First-principles data

CuAu₂AsS₄ in No. 121 / DFT (PBEsol) / E_form: 0.00 eV atom⁻¹